First-principles data

When the Fe-Ni-Sn compound Fe2NiSn (space group No. 123) is calculated with PBEsol, the energy of formation is -0.01 eV per atom.
We ran LDA on SbBTe (space group No. 166) (remark: doubtful: it includes the strain energy of another functional's geometry) and found that its energy of formation is 0.48 eV per atom.
When the Ru-In compound RuIn2 (space group No. 123) is calculated with PET-MAD-S 1.6 (machine-learned potential), the energy of formation is -0.18 eV per atom.
We ran HSE06 on lithium nitride (space group No. 191) and found that its energy of formation is -0.40 eV per atom. In the lab, it shows a formation enthalpy of -164.4 kJ/mol (298 K).
When the tantalum molybdenum nitride TaMo2N3 (space group No. 155) is calculated with r2SCAN, the energy of formation is -0.72 eV per atom.
When the Mn-Fe-Ni compound MnFe5Ni2 (space group No. 123) is calculated with PBEsol, the energy of formation is 0.11 eV per atom.
When TaMo2 (space group Fd-3m) is calculated with r2SCAN, the energy of formation is 0.05 eV per atom.
We ran r2SCAN on Al4BAs4Sb (space group No. 160) and found that its energy of formation is -0.26 eV per atom.
We ran SCAN+rVV10 on the gold indium tin antimonide Au4InSn2Sb (space group No. 25) (remark: doubtful: it includes the strain energy of another functional's geometry) and found that its energy of formation is -0.17 eV per atom.
When HfNb6C2N5 (space group No. 44) is calculated with r2SCAN, the energy of formation is -1.11 eV per atom.
We ran PET-MAD-S 1.6 (machine-learned potential) on Cu2ZnGeTe4 (space group No. 40) and found that its energy of formation is -0.24 eV per atom.
When Mo2V2STe7 (space group No. 156) is calculated with r2SCAN+D3(BJ), the energy of formation is -0.43 eV per atom.
When niobium disulfide (space group No. 186) is calculated with RPA@r2SCAN, the energy of formation is -1.19 eV per atom. As measured, NbS2 (phase not stated) has a formation enthalpy of -356 kJ/mol (298.15 K).
When the barium hafnium selenide Ba3Hf2Se7 (space group No. 139) is calculated with PBEsol, the energy of formation is -1.70 eV per atom.
We ran PET-OMat-S (machine-learned potential) on the Fe-Ir-Pd-Ni compound Fe3Ir2PdNi6 (space group No. 25) and found that its energy of formation is -0.06 eV per atom.
When the silver mercury aluminum oxide AgHgAl2O4 (space group No. 187) is calculated with r2SCAN, the energy of formation is -2.14 eV per atom.